First-principles data

According to PBEsol at r2SCAN's lattice, C_{O}–Si_{Hf} in polar orthorhombic HfO2 (Pca2_1, No. 29) (charge +4, at a 4-fold site of O, C1 symmetry, local vibrational mode: the 3rd highest of 5) (remark: its lab check passed, but had no case like this) has a harmonic wavenumber of 876 cm-1.